Calculated properties

Compound, System, Method, Remark, φ (uncoated substrate) [eV]
bare Al(111), "ordered monolayer of the alcohol C10H5F17O (R-OH → RO* + ½ H2, R = 1H,1H,2H,2H-perfluorodecyl), 3.63 molecules per nm², 1 per cell", r2SCAN+rVV10 on rev-vdW-DF2 geometries, not checked against measurements, 4.17